wurtzite GaN (P63mc), B on Ga's site next to Fe on Ga's site, net spin 4 μB at charge +1 and 5 μB at charge 0 by DD-r²SCAN (remark: may be a broken-symmetry spin state; from an extrapolated curve; such values missed their lab check) -> relaxation energy in charge state +1, from the equilibrium geometry of charge state 0 1.01 eV, HR factor, q = +1, starting at the q = 0 geometry 25
wurtzite aluminium nitride, O(N) defect, overall spin moment 0 μB when the defect charge is +1, 1 μB when it is 0 by DFT-HSE06 (remark: one charge is never the lowest (negative U); from an extrapolated curve; such values missed their lab check) -> relaxation energy in charge state 0, from the equilibrium geometry of charge state +1 1.11 eV, HR factor, q = 0, starting at the q = +1 geometry 20
baddeleyite-type hafnium dioxide, Sr(Hf)–Li(i) center, overall spin moment 0 μB when the defect charge is +1, 1 μB when it is 0 by HISS (remark: one charge is never the lowest (negative U); such values missed their lab check) -> relaxation energy in charge state 0, from the equilibrium geometry of charge state +1 4.59 eV
β-Si3N4 (P63/m), O on N's site next to a vacancy of N, on the N site with 3 Si neighbours at a mean 1.73 Å and the N site with 3 Si neighbours at a mean 1.74 Å, net spin 1 μB at charge +1 and 0 μB at charge 0 by HISS (remark: one charge is never the lowest (negative U); such values missed their lab check) -> relaxation energy in charge state +1, from the equilibrium geometry of charge state 0 1.10 eV, HR factor, q = +1, starting at the q = 0 geometry 20, effective phonon frequency ħΩ for charge state +1 in the +1/0 configuration coordinate diagram 50 meV, relaxation energy in charge state 0, from the equilibrium geometry of charge state +1 1.20 eV, HR factor, q = 0, starting at the q = +1 geometry 19, effective phonon frequency ħΩ for charge state 0 in the +1/0 configuration coordinate diagram 55 meV
4H-SiC (P63mc), P on C's site next to interstitial C, on the quasi-cubic site of C, net spin 1 μB at charge +2 and 0 μB at charge +1, in a metastable form at charge +1 by DFT-HSE06 (remark: the pair isn't bound at some charges; such values missed their lab check) -> relaxation energy in charge state +2, from the equilibrium geometry of charge state +1 0.61 eV, HR factor, q = +2, starting at the q = +1 geometry 13, effective phonon frequency ħΩ for charge state +2 in the +2/+1 configuration coordinate diagram 41 meV, relaxation energy in charge state +1, from the equilibrium geometry of charge state +2 0.47 eV, HR factor, q = +1, starting at the q = +2 geometry 9.4, effective phonon frequency ħΩ for charge state +1 in the +2/+1 configuration coordinate diagram 44 meV
diamond cubic elemental silicon, Bi(Si)–Bi(Si) center, overall spin moment 1 μB when the defect charge is +1, 0 μB when it is 0 by DFT-r2SCAN (remark: one charge is never the lowest (negative U); it has rearranged away from the named sites; the pair isn't bound at some charges; such values missed their lab check) -> relaxation energy in charge state +1, from the equilibrium geometry of charge state 0 0.35 eV
α-quartz SiO2 (P3221), C on Si's site next to interstitial H, net spin 1 μB at charge 0 and 0 μB at charge -1, in a metastable form at charge 0 by DFT-HSE06 (remark: one charge is never the lowest (negative U); such values missed their lab check) -> relaxation energy in charge state 0, from the equilibrium geometry of charge state -1 2.29 eV, HR factor, q = 0, starting at the q = -1 geometry 20, effective phonon frequency ħΩ for charge state 0 in the 0/-1 configuration coordinate diagram 116 meV, relaxation energy in charge state -1, from the equilibrium geometry of charge state 0 2.99 eV, HR factor, q = -1, starting at the q = 0 geometry 30, effective phonon frequency ħΩ for charge state -1 in the 0/-1 configuration coordinate diagram 98 meV
tetragonal strontium titanium oxide, Ru(Ti) defect, overall spin moment 1 μB when the defect charge is -1, 0 μB when it is -2 by DFT-r2SCAN (remark: depends on the cell's size; may include a distortion of the host itself; such values missed their lab check) -> relaxation energy in charge state -1, from the equilibrium geometry of charge state -2 0.50 eV, HR factor, q = -1, starting at the q = -2 geometry 8.5, effective phonon frequency ħΩ for charge state -1 in the -1/-2 configuration coordinate diagram 36 meV, relaxation energy in charge state -2, from the equilibrium geometry of charge state -1 0.50 eV, HR factor, q = -2, starting at the q = -1 geometry 8.5, effective phonon frequency ħΩ for charge state -2 in the -1/-2 configuration coordinate diagram 37 meV
hafnium zirconate (HfZrO4) (Pc), Al(Zr)–H(i) center, total magnetization (μB): 1 for q = -1, 0 for q = -2, metastable minimum for q = -2 by DFT-HSE06 (remark: one charge is never the lowest (negative U); from an extrapolated curve; such values missed their lab check) -> relaxation energy in charge state -2, from the equilibrium geometry of charge state -1 0.80 eV, HR factor, q = -2, starting at the q = -1 geometry 21
zinc blende SiGe, Ga(Si)–H(i) center, ordered compound, not a random alloy, M_tot(q = -1) = 1 μB, M_tot(q = -2) = 0 μB, q = -1 in a local, not global, energy minimum by DD-r²SCAN (remark: one charge is never the lowest (negative U); the pair isn't bound at some charges; depends on the cell's size; such values missed their lab check) -> relaxation energy in charge state -1, from the equilibrium geometry of charge state -2 0.09 eV, HR factor, q = -1, starting at the q = -2 geometry 5.2, effective phonon frequency ħΩ for charge state -1 in the -1/-2 configuration coordinate diagram 17 meV, relaxation energy in charge state -2, from the equilibrium geometry of charge state -1 0.11 eV, HR factor, q = -2, starting at the q = -1 geometry 5.7, effective phonon frequency ħΩ for charge state -2 in the -1/-2 configuration coordinate diagram 19 meV
monoclinic ZrO2 (P21/c), Ga on Zr's site, net spin 2 μB at charge +1 and 1 μB at charge 0, in a metastable form at charge 0 by DFT-HSE06 (remark: the same atoms are lower as another defect; from an extrapolated curve; such values missed their lab check) -> relaxation energy in charge state +1, from the equilibrium geometry of charge state 0 1.29 eV, HR factor, q = +1, starting at the q = 0 geometry 40
sapphire (aluminium oxide), C(O) defect, total magnetization (μB): 1 for q = +5, 0 for q = +4, metastable minimum for q = +4 by HISS (remark: it has rearranged away from the named sites; one charge is never the lowest (negative U); the same atoms are lower as another defect; an unsure charge correction; such values missed their lab check) -> relaxation energy in charge state +5, from the equilibrium geometry of charge state +4 2.27 eV, HR factor, q = +5, starting at the q = +4 geometry 42, effective phonon frequency ħΩ for charge state +5 in the +5/+4 configuration coordinate diagram 49 meV, relaxation energy in charge state +4, from the equilibrium geometry of charge state +5 2.61 eV, HR factor, q = +4, starting at the q = +5 geometry 39, effective phonon frequency ħΩ for charge state +4 in the +5/+4 configuration coordinate diagram 62 meV
B1 magnesium monoxide, Pd(Mg) defect, overall spin moment 1 μB when the defect charge is -1, 0 μB when it is -2 by DFT-r2SCAN (remark: such values missed their lab check) -> relaxation energy in charge state -1, from the equilibrium geometry of charge state -2 1.48 eV, HR factor, q = -1, starting at the q = -2 geometry 43, effective phonon frequency ħΩ for charge state -1 in the -1/-2 configuration coordinate diagram 28 meV, relaxation energy in charge state -2, from the equilibrium geometry of charge state -1 1.30 eV, HR factor, q = -2, starting at the q = -1 geometry 38, effective phonon frequency ħΩ for charge state -2 in the -1/-2 configuration coordinate diagram 27 meV
zinc-blende GaAs (F-43m), O on As's site next to interstitial H, net spin 1 μB at charge +1 and 0 μB at charge 0, in a metastable form at charge 0 by DD-r²SCAN (remark: one charge is never the lowest (negative U); it has rearranged away from the named sites; such values missed their lab check) -> relaxation energy in charge state 0, from the equilibrium geometry of charge state +1 0.57 eV
bixbyite indium sesquioxide, Br(O) defect, overall spin moment 1 μB when the defect charge is +2, 0 μB when it is +1 by DFT-HSE06 (remark: from an extrapolated curve; such values missed their lab check) -> relaxation energy in charge state +2, from the equilibrium geometry of charge state +1 0.93 eV, HR factor, q = +2, starting at the q = +1 geometry 42
diamond-cubic germanium (Fd-3m), N(Ge)–O(i) center, overall spin moment 1 μB when the defect charge is 0, 0 μB when it is -1 by DD-r²SCAN (remark: from an extrapolated curve; such values missed their lab check) -> relaxation energy in charge state 0, from the equilibrium geometry of charge state -1 0.33 eV, HR factor, q = 0, starting at the q = -1 geometry 22